Simulation summary

When Sn substituting for Al in UPd5Al2 (space group I4/mmm) (25% Sn) is calculated with optB86b-vdW, the DOS within ~0.4 eV of E_F is 0.924 states/eV per atom, the spin polarization near E_F is 71.88 %, the net spin magnetization integrated over the cell is 4.366 Bohr magnetons and the highest spin magnetic moment among all atomic sites is 2.081 Bohr magnetons.
We ran GGA-PBEsol on cubic SnHg3S4 (space group #215) (remark: doubtful: the gap is so narrow that the bands may be inverted) and found that its average electron effective mass is 0.28 mₑ.
We ran GGA-PBEsol on the neutral Fe vacancy in tetragonal FePd2Au (space group #123) (32-atom simulation cell) and found that its DOS within ~0.4 eV of E_F is 0.696 states/eV per atom, its spin polarization near E_F is -47.91 %, its net spin magnetization integrated over the cell is 26.11 Bohr magnetons and its highest spin magnetic moment among all atomic sites is 3.141 Bohr magnetons.
We ran r2SCAN meta-GGA on tetragonal CaMgIn (space group #139) and found that its lattice parameter along the a axis is 4.631 Å and its c-axis lattice parameter is 15.84 Å.
We ran r2SCAN+SOC on cubic Rb2NbCl6 (space group #225) and found that its DOS within ~0.4 eV of E_F is 0.786 states/eV per atom.
We ran SCAN+rVV10 on an As substitutional on O (2-fold site) in alpha-V2O5 (space group #59) (1 of 20 replaced) (remark: doubtful: it includes the strain energy of another functional's geometry) and found that its substitutional energy is 2.29 eV.
We ran r2SCAN meta-GGA on a B substitutional on C (next to 3 Ta and 3 W) in trigonal TaWMo2C4 (space group #156) (1 of 16 replaced) and found that its substitutional energy is 1.23 eV.
We ran GGA-PBEsol on a (001) slab of monoclinic Zr2In (space group #12) (20.7 Å slab) and found that its γ_surf is 1.55 J/m2.
We ran PET-OMat-S+D3(BJ) (machine-learned potential) on monoclinic In2Ga3P2Sb3 (space group #8) and found that its elastic Debye temperature θ_D is 256.2 K.
We ran r2SCAN meta-GGA on trigonal Co6PdNi (space group #156) and found that its lattice parameter along the a axis is 2.532 Å and its c-axis lattice parameter is 16.30 Å.
We ran r2SCAN meta-GGA on a (110) slab of cubic WAu (space group #221) (9.0 Å slab) and found that its mean nearest-neighbour (NN) spacing is 2.735 Å, its height difference between the highest and lowest nuclei in the film is 7.670 Å and its minimum nearest-neighbour distance is 2.717 Å.
We ran GGA-PBEsol on hexagonal Mg3Y3Ir2Au (space group #189) (remark: without LO-TO splitting) and found that its highest-frequency Γ mode without LO–TO splitting is 306 cm⁻¹.